Calculated properties

crystal  system  method  remark  relaxation volume (charge state +1, electron reservoir at the VBM) [Å3]  relaxation volume in charge state +1 with the Fermi level at the conduction band minimum [Å3]
cubic In2O3  vanadium at the indium position, ground-state configuration in each charge state  HSE06  not checked against measurements  -8.9  -2.9